DFT results

According to GW (G0W0 from PBEsol), wurtzite GaN [P63mc] (+2.4% biaxial strain in the (10-10) plane) has a calculated band gap of 2.36 eV. Measurements on unstrained GaN (P63mc) find a band gap of 3.4 eV (bulk). At the PBEsol level, In5LiTe8 [No. 5] shows a calculated band gap of 0.43 eV. At the HSE06 level, ZrSnO3 [No. 221] (at 5 GPa) shows a calculated band gap of 2.63 eV. According to mBJ, AlSb [F-43m] (-1.5% biaxial strain in the (110) plane) has a calculated band gap of 1.59 eV. Experimentally, unstrained AlSb (zincblende, F-43m) has a band gap of 1.6 eV (0 K). At the SCAN level, SnTi2 [No. 194] (at 5 GPa) shows a calculated band gap of 0.00 eV. According to AM05, L12 Co3Nb [No. 221] has a calculated band gap of 0.00 eV. According to HSE06, PbSnCl4 [C2/m] has a calculated band gap of 3.37 eV. At the HSE06@PBE level, HfSSe [No. 156] shows a calculated band gap of 1.35 eV.